Q: What does rev-vdW-DF2 give for the Si3H8* + Cl* → SiH3SiH2SiH2* + HCl* step on the (111) surface of NiSi, Ni/Si-terminated and precovered with 6.9 Cl per nm² (in-plane cell area 1.16 nm²) (remark: this method missed its lab check on clean surfaces' barriers; the surface itself rearranges)?
A: The E_a of the reverse step, with the products adsorbed apart as the reference is 0.90 eV.

Q: What does RPBE on rescaled rev-vdW-DF2 geometries give for Pd in place of one Ir atom 0.3 Å below the Al/Ir-terminated IrAl(110) surface (remark: the same calculation in rev-vdW-DF2 missed its lab check on pure metals)?
A: The substitution energy of Pd for Ir relative to bulk Pd and bulk Ir is -0.31 eV and the seg. energy (ref. like site at depth 4.4 Å, negative favors this site) is -0.71 eV.

Q: What does rev-vdW-DF2 give for the band of the Si-N stretch of NH2 bonded to Hf and Si (the lower in wavenumber of 2 such; one mode per cell) at the reacting site after the step N-H* + N-Hf(NH2)3* → (N)2Hf(NH2)2* + NH3 (earlier: HfCl4 binds at N-H and loses Cl as HCl, then NH3 replaces the grafted group's Cl with NH2, releasing HCl (three times)) on (0001) surface of β-Si3N4 bearing 6.0 NH2 and 6.0 NH per square nanometer (in-plane cell area of 1.5 nm²) (remark: not checked against measurements; the product may have lower forms)?
A: The IR intensity per cell from the dynamic dipole normal to the surface is 26 km/mol.

Q: What does r2SCAN+rVV10//rev-vdW-DF2 give for Al(C2H5)Cl2* → Al(C2H5)Cl* + Cl* on Al/Cu-terminated η2-CuAl(001) (axes b < c < a) (remark: this method puts whole depositions too far uphill)?
A: The reaction energy with each species adsorbed separately is 0.39 eV.

Q: What does rev-vdW-DF2 give for solid C3H9B3Cl9N3Si3 (SMILES Cl[Si](Cl)(Cl)CB1NB(C[Si](Cl)(Cl)Cl)NB(C[Si](Cl)(Cl)Cl)N1) (molecular solid, R3c, 2 f.u. per primitive cell) (remark: this method missed its lab check on differences between like compounds)?
A: The ZPE correction to the sublimation energy is -2.4 kJ/mol.

Task: estimate the one-shot HSE06 on r2SCAN+rVV10 orbitals and geometries result for a freestanding (101)-oriented tetragonal HfO2 (P42/nmc) thin film with a thickness of 5 cation layers (top and bottom surfaces each with 5 H2O added per 45 Å², Miller indices of the 3.6 × 3.6 × 5.2 Å cell) (remark: the same calculation in r2SCAN+rVV10 missed its lab check; it may have no barrier to the lower form; only metastable).
Answer: γ_surf (mean of both faces, relative to the crystal and free H2O at 0 K) -0.4 J m⁻²

Task: estimate the PBE0-D3(BJ) on r2SCAN+rVV10 geometries result for one Ar atom in amorphous InGaZnO4 network (lowest-energy solute site in one amorphous cell, centred 2.29 Å from the nearest atom of the solute-free host, minimum solute–host separation r(Ar–Zn) = 2.83 Å) (remark: not checked against measurements; a learned potential made the glass; bonds of the glass change).
Answer: energy of solution from the gas phase (negative if energetically favourable) 0.71 eV

Task: estimate the r2SCAN on a learned potential's geometries result for one additional N atom incorporated in an amorphous Ru70Ta30 matrix (averaged over the simulated samples) (remark: a learned potential made the glass).
Answer: mean hop length along the easiest spanning path 1.3 angstrom

Q: What does PBEsol give for the band of the Hf-O stretch of O bonded to Hf and Si (mixed with the motion of the slab's own bonds; Si-O stretch of O bonded to Hf and Si; one mode per cell) at the reacting site after the step O-H* + Hf(NEtMe)4 → O-Hf(NEtMe)3* + HNEtMe on OH/H-terminated Si(100)-(2×1) (one of each per dimer, all OH on the same side of the dimer row) (in-plane cell area of 1.2 nm²) (remark: not checked against measurements; the product may have lower forms; rough, from few k-points)?
A: The infrared band strength per cell, summed over the two in-plane axes is 8.1 km/mol.

Q: What does PBEsol + non-self-consistent spin-orbit coupling on rescaled r2SCAN geometries give for a freestanding (0001) thin film (t = 0.71 nm) of WC in P-6m2, No. 187 (5-atomic-layer slab, W termination on both surfaces, ordered Cl overlayer adsorbed on the upper one at a coverage of 6.8 atoms/nm², 300 K, current ∥ [11-20]) (remark: not checked against measurements; the adsorbed atoms are so close that they probably repel and overlap)?
A: The ballistic conductance per unit width is 5.13 G₀/nm, the ballistic conductance per unit area is 0.562 ×10¹⁵ S/m², the (G_bal/A)/(G_bal/A)_bulk is 1.88, the conductivity normalised by its bulk value at the same constant τ is 1.41 and the G_bal/G_bal,clean along the same crystal direction is 0.840.

Task: estimate the harmonic transition-state theory on RPBE//rev-vdW-DF2 result for the reaction cyclo[CH(SiI2)CHCHCHCH]* → cyclo[CH(SiI)CHCHCHCH]* + I* on Si-terminated Mo5Si3(110) (remark: a bond is so stretched that an adsorbate may be little more than its pieces; only an estimate, as no saddle converged).
Answer: log10 of the reverse rate constant in s⁻¹ at 300 °C, per site at unit coverages 8.3

Q: What does PBEsol on r2SCAN+rVV10 geometries give for WZ Al0.86Sc0.14N(0001) between Mo-terminated MoN(0001) plates with no voltage across them (8 cation layers, cation-ordered alloy with the minority species in zigzag chains, NiAs-structured MoN strained into lattice match with the film, sharp-interface monodomain model) (remark: not checked against measurements)?
A: The electric field in the film perpendicular to the interfaces (positive in the polarisation direction) is 3.2 MV/cm.

Q: What does PBE0-D3(BJ)//ωB97X-D3(BJ) give for the product complex of the gas-phase ligand exchange ScBr3 + Al(N(CH3)2)3 → Sc(N(CH3)2)Br2 + Al(N(CH3)2)2Br (singlet) (remark: not checked against measurements)?
A: The relative enthalpy ΔH at 298 K (isolated reactants taken as zero) is -258.5 kJ/mol.

Q: What does optB88-vdW give for MoS2 in P63/mmc, No. 194 (2H phase, stretched in the [10-10] direction, transverse and shear stresses relaxed) (remark: the same calculation in r2SCAN+rVV10 missed its lab check)?
A: The tensile σ_ideal (first true-stress peak) is 24.1 GPa.

Task: estimate the r2SCAN+rVV10 result for 1L In2S2Se (α-In2Se3 prototype, bottom→top S-In-S-In-Se) (uniform switching at fixed lattice from fourfold-below, sixfold-above, s = path length summed over all atoms, polar form having its fourfold metal below) (remark: not checked against measurements).
Answer: electrostatic potential offset of the upper vacuum from the lower vacuum at path coordinate s = 4.89 Å 1.73 V

Task: estimate the r2SCAN+rVV10 result for the etch step (*O)3Si(CH3) + HF(g) → (*O)2SiF(CH3) + *OH (HF breaking the Si-O back bond) on α-cristobalite SiO2(101) at 4.9 Si-CH3 groups/nm² (simulation cell of 1.63 nm²) (remark: the saddle covers only a later part of the step; charges from the smooth valence density).
Answer: Bader charge of the reacting Si atom at the transition state 3.13 e, Bader charge of the reacting O atom at the transition state -1.49 e, Bader charge of the reacting F atom at the transition state -0.86 e and Bader charge of the reacting H atom at the transition state 0.69 e

Q: What does HSE06 on r2SCAN geometries give for a Ga atom (bonded to 4 O at 1.85 to 1.89 Å) in amorphous In-Ga-O with In:Ga = 3:1 (quenched sample no. 7, free of defects) (remark: such values missed their lab check; a learned potential made the glass)?
A: The ⁷¹Ga C_Q is -10.0 MHz.

Q: What does ωB97M-V//ωB97X-D3(BJ) give for gaseous BMe3(SMe2) (name: (dimethyl sulfide)trimethylboron) (remark: the ion is at best metastable)?
A: The S 3p character of the excess-electron orbital in the fragmented anion is 80 %, the C 2p character of the excess-electron orbital in the fragmented anion is 12 %, the H 1s character of the excess-electron orbital in the fragmented anion is 5 % and the r_rms of the excess-electron orbital (fragmented anion) is 1.9 angstrom.

Task: estimate the ωB97X-D3(BJ) result for the gas-phase ligand exchange Ir(acac)(cod) + Al(CH3)2Cl → Ir(cod)Cl + Al(acac)(CH3)2 (acac: acetylacetonate, cod: 1,5-cyclooctadiene).
Answer: 298 K reaction entropy at 1 bar 10.0 J/(mol K) and reaction zero-point energy change ΔE_ZPE -0.2 kJ/mol

Task: estimate the r2SCAN+rVV10 result for a neutral Be atom on Al's site in clean AlN(11-20) surface (in-plane supercell area of 1.07 nm²) (remark: this method missed its lab check; includes a rearrangement of the surface).
Answer: E_seg (layer 5 → top layer), negative if favourable -1.38 eV, segregation energy from the fifth atomic layer to the second atomic layer (negative if favourable) -0.35 eV, E_seg(5→3), negative when segregation is favoured 0.06 eV and segregation energy from the fifth atomic layer to the fourth atomic layer (negative if favourable) -0.11 eV

Q: What does PBEsol give for perovskite KTaO3 ((111) film at +2% biaxial strain, space group Cm, pseudocubic axes a ≤ b ≤ c, single domain at 0 K and fixed strain) (remark: the same calculation in r2SCAN+rVV10 missed its lab check; functionals disagree over twofold along one direction; functionals disagree on how polar it is; the cell is polar, so this may be a frozen ferroelectric's response; the soft mode is very sensitive to the pseudopotentials)?
A: The minimum principal static relative permittivity is 88.4, the intermediate principal static dielectric constant is 131 and the static relative permittivity ε_r (maximum principal value) is 243.

Q: What does r²SCAN give for interstitial O near the interface of amorphous HfO2 on amorphous InGa3Zn2O8 (3.4 Å into the amorphous HfO2 from interface 2, bonded to 2 Hf + 1 O at charge +2, bonded to 3 Hf at charge -2) (remark: one site in one model; includes a wider rearrangement of the stack; the defect moves or rebonds away from this site; not converged with the cell's size; its depth differs with its charge; the same calculation in HSE06 missed its lab check)?
A: The disproportionation energy U_eff for 2 D^q → D^(q+1) + D^(q−1), q = 0 is 0.15 eV.

Task: estimate the rev-vdW-DF2 result for the band of the symmetric C-H stretch of CH3 bonded to Si (one mode per cell) at the reacting site before the step Cl* + SiMe3* → SiMe3Cl (earlier: SiMe3Cl dissociates at its bond to Cl) on clean Mo(110) (in-plane cell area of 1.1 nm²) (remark: not checked against measurements).
Answer: IR intensity per cell from the dynamic dipole normal to the surface 8.5 km/mol

Task: estimate the r²SCAN result for fcc Cu Σ5(210)[001] STGB (Al on a host site at the boundary) (GB coverage of one Al atom per 0.14 nm², uniaxial strain along the GB normal at 0 K with no lateral strain, 30-site bicrystal supercell, shortest dimension 3.6 Å, 12 Å between GBs, zero strain at the solute-free bicrystal length, positive in tension) (remark: not fully relaxed).
Answer: normal stress at 23.25% elongation 13.2 GPa and normal stress at 24% elongation 13.0 GPa

Q: What does RPBE ΔSCF on r2SCAN+rVV10 geometries give for a Si atom (bonded to 4 O) of intact adsorbed Si(OEt)4 on clean Al(111) (0.91 nm⁻² coverage) (remark: not checked against measurements; the hole is probably overscreened in this small cell)?
A: The core-level Si 2p3/2 binding-energy shift (relative to Si bonded to 4 O in gaseous Si(OEt)4, after adding the adsorbate-free surface's work function) is 0.25 eV.

Q: What does HISS give for a regular Hf–O bond near the a-HfO2/monolayer WS2 interface (2.2 Å into the amorphous HfO2 from interface 1, total charge 0, reaction: Hf-O + HF → Hf-F + H-O) (remark: one path at one site in one model; the start was held apart, and is no minimum; not checked against measurements)?
A: The energy of the final state relative to the initial state is -1.41 eV.

Task: estimate the r2SCAN+rVV10//rev-vdW-DF2 result for the reaction Ru(acac)(CO)2* → Ru(acac)(CO)* + CO* on Al/Ru-terminated RuAl(110) (acac: acetylacetonate) (remark: this method puts whole depositions too far uphill; the slab's lower magnetic state isn't used).
Answer: reaction energy with each species adsorbed separately -0.49 eV

Task: estimate the HSE06 ΔSCF on r2SCAN geometries result for an O atom (neighbours Ga at 1.86 Å (which has 4 O), Zn at 2.08 Å (4 O), In at 2.15 Å (6 O), In at 2.42 Å (6 O); 2.62 Å from the defect) at an O vacancy holding one H (charge +1; as H on metal; the missing O was bonded to 1 In and 2 Ga; nearest metals Ga at 1.8 Å, In at 2.3 Å, Zn at 2.8 Å, Zn at 2.8 Å and Zn at 3.1 Å) in amorphous 1:2:1 indium-gallium-zinc oxide (remark: not checked against measurements; a learned potential made the glass; without the cell's charged background, about 0.2 eV higher per unit of positive charge).
Answer: XPS chemical shift ΔE_b of the O 1s level relative to its mean in the defect-free film -0.04 eV

Q: What does r²SCAN give for a Ga atom (bonded to 5 O; 3.71 Å from the defect) at an O vacancy holding one H (charge -1; as H on metal; the missing O was bonded to 3 Ga; nearest metals Ga at 1.7 Å, Ga at 1.7 Å, Ga at 2.0 Å, Ga at 3.3 Å and Ga at 3.3 Å) in amorphous form of Ga2O3 (remark: such values missed their lab check; a learned potential made the glass; metals trap two of the electrons)?
A: The ⁷¹Ga C_Q is 19.8 MHz and the η (EFG) is 0.70.

Q: What does r2SCAN + a Boltzmann size-effect model give for Ta3B4 in Immm, No. 71 (monocrystalline with (100) top facet, current flow in the plane of that facet and normal to [010], zero surface specularity) (remark: not checked against measurements; its bulk resistivity comes from a calculation that missed its lab check)?
A: The ρ_film (5 nm, 295 K) is 23.5 micro-ohm cm, the ρ_film (10 nm, 295 K) is 17.4 micro-ohm cm and the ρ_film (20 nm, 295 K) is 14.2 micro-ohm cm.

Q: What does HSE06 give for interstitial Sn (Sn_i) diffusion in theta-Al2O3 (path: the lowest for long-range travel along one line, charge 0) (remark: a rival form or path lies close; not checked against measurements)?
A: The ΔV_m (> 0 if the migration barrier rises under compression) is 3.3 Å3, the rate of change of the diffusion barrier with equibiaxial tensile strain in the (001) plane is 3 meV/% and the slope of the hopping barrier versus tensile strain for uniaxial loading along [100] is -26 meV/%.

Q: What does LDA give for polar orthorhombic (Pca21) Hf0.5Zr0.5O2 with Sr on 6.25% of the cation sites and Nb on 12.5% of the cation sites (stress-free, one quasi-random Hf13Zr13Nb4Sr2O64 cell) (remark: not checked against measurements)?
A: The calculated energy band gap (counting any defect levels) is 3.0 eV.